DFT results

[r²SCAN+SOC] Mg12In3Bi [P4/mmm, no. 123], Pb_{Mg} (site 1 of 5), 1 in every 24 substituted: near-Fermi-level density of states (DOS, window half-width ≈ 0.4 eV) = 0.361 states/eV per atom